Calculated properties

| compound | space group | case | theory | remark | result | measured |
|---|---|---|---|---|---|---|
| RuSn2 | I4/mcm | -1.6% biaxial strain in the (100) plane | PET-OMat-S (machine-learned potential) | without LO-TO splitting | ω_max(Γ) 225 cm⁻¹ | - |
| KRhS2 | #164 | - | AM05 | - | lowest optical phonon frequency at Γ (imaginary shown as negative) 99.63 cm⁻¹ | - |
| RbK3Zn2As2H2 | Pm | -3.6% uniaxial strain along [001] | r2SCAN | - | longest center-to-vertex distance in the As coordination polyhedron 2.416 Å; average strain perpendicular to the loading direction 0.766 % | - |
| Sr2AlSbO6 | #87 | - | HSE06 | - | calculated energy band gap 4.28 eV | - |
| MgZn4S5 | I-4m2 | - | PET-MAD-S 1.6 (machine-learned potential) | - | V/N 20.2 A^3/atom | - |
| MgNi3S4 | #215 | - | PBEsol+DMFT | - | largest local d moment surviving at long times in the paramagnet 0.204 μB; largest instantaneous d-shell magnetic moment 1.109 μB; quasiparticle mass enhancement 1.508 | - |
| Ba4Mg | #87 | - | PBEsol | - | electronic density of states near the Fermi level (within about 0.2 eV) 1.604 states/eV per atom | - |
| Zr2HfN | Immm | - | PBEsol | without LO-TO splitting | ω_max(Γ) 569 cm⁻¹ | - |
| LaRhIn5 | #123 | - | SCAN | - | formation energy -0.61 eV per atom | - |
| LaInF4 | #15 | - | HSE03+SOC | - | calculated energy band gap 3.77 eV | - |
| Ga5N2As3 | #44 | - | r2SCAN | - | volumetric mass density 5.702 g/cm³; mean nearest-neighbour distance 2.137 Å; lattice constant a 3.680 Å; cell length b 18.78 Å; cell parameter along the c axis 5.069 Å; As-site bond length averaged over the 4 nearest neighbours 2.401 Å | - |
| BeO | P63/m | at 3 GPa | PBEsol | without LO-TO splitting | ω_max(Γ) 1065 cm⁻¹ | BeO (bromellite, P63mc) at ambient pressure: highest zone-centre phonon = 1097 cm⁻¹ (Raman) |